Simulation summary

r²SCAN predicts that B on Si sites at the (211) twin boundary in C11b WSi$_2$ (one solute per 0.85 nm² of GB, occupying the most loosely packed Si site) (remark: not checked against measurements) has an energy change on moving the solute from a substitutional site in bulk WSi$_2$ to the segregation site of -0.14 eV.
PBEsol gives Al-for-W substitution at the CSL interface of tetragonal WSi$_2$(110) and TiN(111) (N-terminated) (one solute atom per 0.71 nm², with TiN strained 1.2% and 0.4% to fit a 4:9 surface-cell match at 0.2° rotation) (remark: not checked against measurements; an idealized interface, with no sites tried inside the TiN; the solute relaxes over 1 Å off that site) an E$_{seg}$,min (from a substitutional site in bulk WSi$_2$, negative if bound) of -4.16 eV.